First-principles data

BiHgLi2 (F-43m, no. 216) by r²SCAN+rVV10 -> spin polarization of the current (negative for minority spin) 0.00 %, RMS Fermi velocity v_F,rms 5.54 10⁵ m/s, minimum plasma frequency over all directions 4.66 eV, bulk resistivity times mean free path, ρ_0λ 13.2 10⁻¹⁶ Ω m², resistivity × electron MFP, best axis 13.2 10⁻¹⁶ Ω m², resistivity scaling figure of merit ρ_0 × λ (worst axis) 13.2 10⁻¹⁶ Ω m²
Zr4InC3 (P63/mmc) by r²SCAN -> spin polarization of the current (negative for minority spin) 0.00 %, minimum plasma frequency over all directions 1.51 eV, largest plasma energy ħω_p along any direction 3.59 eV, bulk resistivity times mean free path, ρ_0λ 27.8 10⁻¹⁶ Ω m², resistivity × electron MFP, best axis 20.6 10⁻¹⁶ Ω m², resistivity scaling figure of merit ρ_0 × λ (worst axis) 92.6 10⁻¹⁶ Ω m²